Computed values

formula & space group & case & method & remark & result \\
\hline
α-cristobalite SiO2(101) with single silanols (one OH per surface Si) at 4.9 per nm² & - & reaction O-Hf(OiPr)3* + H2O → O-Hf(OH)(OiPr)2* + iPrOH (co-reactant's ligand exchange; following O-H* + Hf(OiPr)4 → O-Hf(OiPr)3* + iPrOH; the grafted Hf is bonded to one O and one OH of the surface), 1.63 nm² cell & transition-state theory on ωB97M-V//r²SCAN+rVV10 & r2SCAN+rVV10 missed its lab check on barriers; the products lie above the transition state; the reference surface relaxed to a lower form & log10 r (r in s⁻¹ per free site), from the gas phase at 1 Torr and 400 °C 4.8; log10 of the rate coefficient in s⁻¹ for crossing the barrier out of the adsorbed state at 100 °C 7.0; log10 of the rate coefficient in s⁻¹ for crossing the barrier out of the adsorbed state at 200 °C 8.2; log10 of the rate coefficient in s⁻¹ for crossing the barrier out of the adsorbed state at 300 °C 8.9; log10 of the rate coefficient in s⁻¹ for crossing the barrier out of the adsorbed state at 400 °C 9.5 \\
amorphous gallium zinc oxide with an atomic Ga:Zn ratio of 1:1 & - & Ga atom (neighbours O at 1.83, 1.84 and 1.96 Å; nearest metal Zn at 3.01 Å; 1.69 Å from the defect) with the most spin in its sphere at an O vacancy (charge +1; the missing O was bonded to 1 Ga and 2 Zn; nearest metals Ga at 1.7 Å, Zn at 2.0 Å, Zn at 2.1 Å, Zn at 2.9 Å and Zn at 3.8 Å) & r2SCAN & a learned potential made the glass; this form is never the stable one in HSE06 & site-projected s spin magnetisation (PAW sphere) 0.117 electrons; p-electron spin moment of the atom within its PAW sphere 0.116 electrons; d-orbital spin population in the atom's PAW sphere 0.004 electrons \\
gaseous HfCl3(SMe) & - & name: trichloro(methanethiolato)hafnium & binary-encounter-Bethe (BEB) theory on Hartree-Fock orbitals with an ωB97M-V threshold & not checked against measurements; Hartree-Fock's electronic state may differ from DFT's & total cross section for ionization by electron impact at 70 eV 18.5 Å²; total cross section for ionization by electron impact at 100 eV 17.8 Å²; total cross section for ionization by electron impact at 200 eV 13.8 Å²; total cross section for ionization by electron impact at 500 eV 7.98 Å²; total cross section for ionization by electron impact at 1000 eV 4.80 Å² \\
clean (100) surface of TiN & - & reaction MoCp2H2 → MoH2(C5H5)* + C5H5* (MoCp2H2 = bis(cyclopentadienyl)dihydridomolybdenum) at a full inhibitor layer of butanethiol (bound by BuSH → C4H9S* + ½ H2; 5.6 per nm²), less one molecule per cell,, 1.78 nm² cell & rev-vdW-DF2//r²SCAN+rVV10 & not checked against measurements; from a constrained structure, not a true saddle; the inhibitors move aside, over an unknown barrier; the reference layer relaxed to a lower form & transition-state energy relative to the separated reactants 3.28 eV; activation energy from the adsorbed state 3.74 eV; change in transition-state energy due to the inhibitor (inhibited − uninhibited, most favorable site on each) 4.96 eV \\
diamond cubic Si & - & substitutional Cr impurity, charge -1, spin 3/2, about C3v symmetry, nucleus: Si with 4 Si at 2.36 Å, 5.95 Å from the atom with the most spin, mean of 6 alike & r²SCAN on HSE06 geometries & - & spin density integrated over the atom's Voronoi cell -0.011 electrons \\
In2O3 (amorphous) & - & In atom (bonded to 5 O; 2.84 Å from the defect) at interstitial H (charge +1; as a hydroxyl; nearest metals In at 2.7 Å, In at 2.7 Å, In at 2.7 Å, In at 2.8 Å and In at 2.9 Å) & LAK on r²SCAN geometries & such values missed their lab check, which had only other elements; a learned potential made the glass & indium-115 quadrupolar coupling C_Q -362 MHz \\
zirconium-doped wurtzite GaN (12.5% of the cation sites) with 4.17% compensating cation vacancies & - & stress-free, one quasi-random Ga40Zr6N48 cell & r²SCAN+rVV10 & not checked against measurements & lattice parameter a 3.241 Å; c-axis lattice parameter 5.162 Å \\
Y-doped wurtzite Al0.67Sc0.33N with Y on 8.33% of cation sites & - & (0001) film at -3% biaxial strain, one quasi-random Al28Sc16Y4N48 cell, uniform polarization reversal through the layered hexagonal structure & r2SCAN & - & ferroelectric polarization Ps along c, half of the total reversal 2P_s 121.1 μC cm⁻² \\
rutile TiO2 & - & (110) film strained 50% of the way to the lattice of IrO2, space group Cmm2 & PBEsol & not checked against measurements & strain energy E_strain relative to the zero-stress cell 39.3 meV per formula unit; average in-plane normal stress (positive in tension) 4.0 GPa; in-plane film strain due to the basal lattice mismatch (positive if tensile) -1.31 %; in-plane film strain due to the mismatch in c (positive if tensile) 3.66 % \\
pristine am-InGaZnO4 surface & - & surface Zn atom (bonded to 3 O, and to Xe of the adsorbate; 1.9 Å below the adsorbate-free surface's top heavy atom) beside reacted XeF2 (split into Xe (on Zn) and 2 × F (on Ga)), coverage 0.86 per nm² & PBEsol ΔSCF on r²SCAN+rVV10 geometries & its lab check passed, but had no case like this; one small patch, and a learned potential made the glass; its calibration, in a metal, may not carry over; other products may be lower & Zn 2p3/2 XPS binding energy referred to the vacuum level of the surface before adsorption and calibrated to a single measured peak 1027.55 eV \\
CCCCC adsorbed on Si-terminated TaSi2(10-12) & - & - & RPBE//rev-vdW-DF2 & the same calculation in rev-vdW-DF2 missed its lab check & formation energy referenced to gas-phase CH4 and H2 9.47 eV \\
rutile SnO2 & P42/mnm & C on O's site, charge -1, spin 1/2, about C2v symmetry, nucleus: Sn with 6 O at 1.99 to 2.08 Å, 4.72 Å from the atom with the most spin & HSE06 & the isotropic part lacks core polarization & isotropic ¹¹⁹Sn hyperfine coupling constant A_iso 38.8 MHz; A_dip(¹¹⁹Sn) (A∥ = A_iso + 2A_dip) 0.74 MHz \\
the reaction Ru(cyclo[CH2CHCHCHCHCH])(C6H6)* → Ru(C6H6)* + cyclo[CH2CHCHCHCHCH]* on Ru(0001) & - & - & RPBE//rev-vdW-DF2 & this method puts whole depositions too far uphill & reaction energy with each species adsorbed separately -1.38 eV \\
clean (001) surface of C54-type TiSi2 & - & tricarbonyl(trimethylenemethane)ruthenium adsorbed on a full inhibitor layer of butanal (bound by butanal → C4H7O* + H*; 3.8 per nm²), less one molecule per cell,, 1.57 nm² cell & r²SCAN+rVV10 & not checked against measurements; the inhibitors move aside, over an unknown barrier; the slab has a lower form & adsorption energy for molecular (undissociated) adsorption, negative if favourable -0.68 eV \\
CuAl & C2/m & randomly placed Al atoms on Cu sites, 12.0 per 100 lattice sites, or 24% of the Cu sites, atoms at rest, averaged over directions & LDA + Kubo-Greenwood on PBEsol geometries & not checked against measurements & residual resistivity ρ0 41.0 μΩ cm; residual electrical resistivity normalized by defect concentration 3.4 μΩ cm per % of sites \\
beta-Si3N4 & P63/m & vacancy of N next to a vacancy of Si, charge +1, spin 1, on the N site with 3 Si at a mean 1.73 Å, about C1 symmetry, nucleus: N with 2 Si at 1.64 Å, 3.09 Å from the atom with the most spin & r²SCAN on HSE06 geometries & - & quadrupolar coupling constant CQ for nitrogen-14 -1.07 MHz; spin density integrated over the atom's Voronoi cell 0.167 electrons \\
Mo growth on the Mo(110) surface by thermal ALD with HMoCp(CO)3/O2/CH3OH cycles & - & doses: 10 Pa for 2 s then 100 Pa for 10 s then 100 Pa for 10 s, with 5 s purges & a mean-field microkinetic model on RPBE//rev-vdW-DF2 (worse than guessing on published processes) & this model missed its lab check; the model has no sink for the precursor's carbon, so any that stays limits growth; saturation is unsure, as dense layers rebuild the surface; self-limited growth; the precursor alone deposits more if its residues can form a compound; growth that counts as self-limited may still rise with the dose & net Mo GPC at 300 °C 4.9 atoms/nm² \\
monoclinic (P21/c) ZrO2 with Ge on 6.25% of the cation sites and uncompensated vacancies on 3.12% of the O sites & - & stress-free, one quasi-random Zr30Ge2O62 cell & HSE06 on r²SCAN+rVV10 geometries & not checked against measurements & computed energy band gap (counting any defect levels) 3.22 eV \\
amorphous Al2O3 surface bearing 7.2 OH groups per nm² & - & reaction C4H10O3P* + H* → C4H10 + HO3P* at a full inhibitor layer of butylphosphonic acid (bound by BuPO3H2 + OH* → PC4H10O3* + H2O; 5.4 per nm²), 1.11 nm² cell & r²SCAN+rVV10 & one patch of a glass that a learned potential made; other bonds change too; the slab has a lower form & transition-state Bader charge of the reacting O atom -1.46 e; transition-state Bader charge of the reacting H atom 0.60 e; transition-state Bader charge of the reacting C atom -0.34 e; transition-state Bader charge of the reacting P atom 3.68 e \\
TiC & Fm-3m, no. 225 & randomly distributed Ti vacancies, 12.0 per 100 lattice sites, or 24% of the Ti sites & PBEsol & many defects may have changed form on relaxing; some light atoms bonded to each other; not fully relaxed & ρ_calc 4.02 g/cm3; volumetric strain with respect to the ideal crystal with an equal number of sites (error bar of at least 0.5 percentage points) 0.7 % \\
amorphous MoO3 surface bearing 4.1 OH groups per square nanometer, a model of the native oxide on Mo metal & - & reaction pyridine → C5H5N(H)* (in which the surface's O-H bond parts, with what it took from the surface in brackets), 1.46 nm² cell & optB88-vdW//r²SCAN+rVV10 & not checked against measurements; one patch of a glass that a learned potential made; other bonds change too & energy change of reaction from isolated reactants to adsorbed products -1.87 eV \\
a free-standing (011) film of 10 cation layers cut from polar orthorhombic (Pca21) Hf0.5Zr0.5O2 & - & polar axis c, Hf and Zr in alternate planes, bare & r²SCAN+rVV10 & this method missed its lab check; it may have no barrier to the lower form; only metastable & deviation of the cation interplanar spacing d_7,8 from its bulk value (planes indexed from the surface with positive polarization charge) -4.5 %; deviation of the cation interplanar spacing d_8,9 from its bulk value (planes indexed from the surface with positive polarization charge) 10.3 %; deviation of the cation interplanar spacing d_9,10 from its bulk value (planes indexed from the surface with positive polarization charge) -16.0 % \\
amorphous WO3 surface bearing 4.1 OH groups per square nanometer, a model of the native oxide on W metal & - & reaction O-[C5H13O2Si]* + Ru(EtCp)2 → O-Ru(EtCp)* + [C5H13O2Si]EtCp (Ru(EtCp)2 = bis(ethylcyclopentadienyl)ruthenium) at a full inhibitor layer of trimethoxy(propyl)silane (bound by Si(nPr)(OMe)3 + H* → SiC5H13O2* + CH4O; 2.0 per nm²), 1.46 nm² cell, gas at 10 Pa & transition-state theory on optB88-vdW//r²SCAN+rVV10 & not checked against measurements; a structure isn't fully relaxed; from a constrained structure, not a true saddle; one patch of a glass that a learned potential made; the final products' energy is unknown; with estimated vibrations & base-10 logarithm of the per-site net rate in s⁻¹ at 150 °C, assuming no competing reactions -59.0; base-10 logarithm of the per-site net rate in s⁻¹ at 250 °C, assuming no competing reactions -47.9; base-10 logarithm of the per-site net rate in s⁻¹ at 350 °C, assuming no competing reactions -40.4 \\
monoclinic HfO2 & P21/c & Si on Hf's site & HSE06 & the carriers may be the host's own; a charge may not be stable; the host's gap may be too narrow & ε(+4/+2) − Ev 0.49 eV; Ec − ε(+4/+2) 5.19 eV; ε(+2/0) − Ev 1.12 eV; Ec − ε(+2/0) 4.56 eV \\